First-principles data

We ran r²SCAN on Cs2TeBr4I2 in C2/m and found that its average distance from the Cs site to its 5 nearest neighbors is 4.012 angstrom.